Computed values

HfGe₂SiO₈ (C2/m)
functional: r2SCAN
energy of formation: -2.5 eV per atom

ordered Cd₀.₅Zn₀.₅S (R3m)
functional: PBEsol
energy of formation: -0.7 eV per atom

YPbPI₂ (P-6m2), 2 GPa
functional: PBE+D3(BJ)
change in volume: -9.033 %

Ba₂LiScO₄ (P4/mmm)
functional: PBEsol
volume: 17 Å³ per atom

ScInAl2O6 (P-3m1)
functional: MACE-MPA-0 (machine-learned potential)
lowest optical phonon at the zone centre (negative if imaginary): 109.9 cm⁻¹

Se (C2/m)
functional: r2SCAN+rVV10
remark: doubtful: it includes the strain energy of another functional's geometry
energy relative to the P3221 structure: 170.3 meV/atom

RuCoAl₂ (P4/mmm)
functional: LDA
remark: without LO-TO splitting
top optical phonon: 406 cm⁻¹

YGaAl₂N₄ (P3m1), fixed ScGaAl₂N₄ cell
functional: PBE
lowest optical phonon at the zone centre (negative if imaginary): 60.16 cm⁻¹